First-principles data

r2SCAN meta-GGA gives cubic Laves phase LaRh2 a 450 nm reflectance of 53 %, a 550 nm reflectance of 59 %, a 633 nm reflectance of 67 % and a 650 nm reflectance of 69 %. r²SCAN+rVV10 predicts that Sn4BiSb5 (tin bismuth antimonide) [I4/mmm] has a shear elastic modulus of 31.2 GPa, a tensile modulus of 79.8 GPa, a Poisson's ratio σ of 0.28, a mass per unit volume of 7.38 g/cm^3, a bulk modulus B of 60.0 GPa and an elastic anisotropy (universal index) of 1.8. r²SCAN+rVV10 predicts that Sn4Bi2Sb (tin bismuth antimonide) [R-3m] has a shortest Sn–Bi distance of 3.05 Å and a shortest Sn–Sb distance of 3.05 Å. r²SCAN+rVV10 gives CsPuSnI6 [P312] a total magnetic moment per atom of 0.56 μB/atom. r2SCAN meta-GGA predicts that Ca3Rh2P2 [Pbcm] has an EFG V_zz (Rh) of 14.7 ×10²¹ V/m² and an asymmetry parameter of the electric field gradient at Rh of 0.33. r²SCAN+rVV10 gives La2GaP [Cmcm] a B_0 of 64 GPa. r2SCAN meta-GGA gives Pt4SnGe (platinum tin germanide) [C2/c] an average Bader charge of Pt of -0.49 e, an average Bader charge of Sn of 1.03 e and an average Bader charge of Ge of 0.92 e. r²SCAN+U predicts that MnCrTeO6 [C2/c] has a shortest Te–O distance of 1.89 Å, a shortest Cr–O distance of 1.95 Å and a shortest Mn–O distance of 2.01 Å. r²SCAN+rVV10 shifted to the HSE06 gap predicts that K6EuBr8 (potassium europium bromide) [Fm-3m] has a refractive index in the long-wavelength limit of 1.57, a high-frequency relative permittivity of 2.47, a refractive index n (λ = 589 nm) of 1.59, an Abbe number of 40, an energy at which direct absorption first reaches 1 per micrometre of 3.94 eV and a theoretical absorption onset energy minus bandgap of 0.75 eV. r2SCAN meta-GGA gives Pd4Pt3Cu2 intermetallic [C2/m] an elastic tensor component C46 of -0.2 GPa. r²SCAN+rVV10 gives RbTlSb (rubidium thallium antimonide) [C2/m] an optical absorption per unit volume of a small spherical particle in water between 400 and 700 nm of 11 μm²/μm³ and an optical absorption per unit volume of a small spherical particle in water between 700 and 1350 nm of 3.8 μm²/μm³. r²SCAN+rVV10 gives Sr3P2F [C2/c] a P 3p electron count per atom (filled states) of 4.7, a VBM-referenced center of mass of the occupied P 3p partial DOS of -1.17 eV, a F 2p electron count per atom (filled states) of 5.8 and a VBM-referenced center of mass of the occupied F 2p partial DOS of -6.08 eV. r²SCAN+U gives Ba2UMoO6 (barium uranium molybdenum oxide) [Fm-3m] an energy above the convex hull of 0.0 meV/atom and a mass per unit volume of 7.57 g/cm^3. r2SCAN meta-GGA predicts that TaVRuGa intermetallic [F-43m] has a total magnetic moment per atom of 0.74 μB/atom. r2SCAN meta-GGA gives Fe2NiPt3 intermetallic [P4/mmm] a spectral width of the indefinite-permittivity range of 0.00 eV and an average interband dielectric loss factor ε″ over the 800–2500 nm band of 29. r²SCAN+rVV10 predicts that CsAuI2Cl2 [P21/c] has a Cl 3p electron count per atom (filled states) of 5.5 and a VBM-referenced center of mass of the occupied Cl 3p partial DOS of -2.09 eV.